SrCuN (space group P42/mmc, No. 131), element: Cu by r2SCAN, with a core hole -> mean E_B(Cu 2p3/2) with the core hole included 933.31 eV, largest Cu 2p3/2 core-level shift between any two sites 0.00 eV